Calculations on a (111) slab of L12 MnPt3 with RPA, on RPBE's structures yield an adsorption energy of H in the RPA of -0.54 eV.
With RPA, on RPBE's structures, we obtain for the (001) surface of LiAu7 in I4/mmm (sites: 1) an adsorption energy of H in the RPA of 0.05 eV, an adsorption energy of O in the RPA of 2.57 eV and an adsorption energy of H less that of O in the RPA of -2.52 eV.
Calculations on the (111) surface of PtGaSi in F-43m (sites: 2) with RPA, on RPBE's structures yield an adsorption energy of H in the RPA of -0.36 eV, an adsorption energy of CO in the RPA of -0.18 eV and an adsorption energy of H less that of CO in the RPA of -0.17 eV.
Calculations on a (101) slab of LiSr2Zn2GaN4 in P21/m (sites: 1) with the study of adsorption in the RPA (on RPBE's orbitals and r²SCAN's structures) yield an adsorption energy of H in the RPA of -0.47 eV.